Simulation summary

1. monoclinic HfO2 (space group P2_1/c, no. 14), substitutional Mo impurity at the Hf site, charge -2, spin 1, about C1 symmetry, nucleus: Mo with 6 O at 2.06 to 2.36 Å, part of the defect and with the most spin: DD-PBE0 on HSE06 geometries (remark: transition-metal guests' couplings missed their lab check; this charge is never the stable one; the orbital term is left out, and may be large) isotropic ⁹⁵Mo hyperfine coupling a 109 MHz, axial ⁹⁵Mo hyperfine coupling b (A∥ = a + 2b) -12.4 MHz